Simulation summary

When the reaction BCl3(g) + H* → BCl2* + HCl(g) (exchange with a surface group; the two bonds swap partners) at a surface Sn atom next to Ge on H-covered Ge(001)-2×1 (in-plane supercell area 2.56 nm²) is calculated with ωB97M-V//r2SCAN+rVV10 (remark: not checked against measurements), the activation barrier (from the adsorbed state) is 1.69 eV, the transition-state energy (relative to the separated reactants) is 1.34 eV, the reverse barrier (from the adsorbed products) is 1.02 eV and the overall barrier (largest rise from any state to a later one, desorption included) is 1.69 eV.

We ran ωB97X-D3(BJ) on the gas-phase protolysis Ni(CH2CHCH2)Cp + CH3CH2OH → Ni(CH3CH2O)Cp + CH3CHCH2 and found that its activation entropy at 298 K and 1 bar (from separated reactants, triplet path) is -151.9 J/(mol K) and its zero-point contribution to the activation enthalpy (from separated reactants, triplet path) is -12.3 kJ/mol.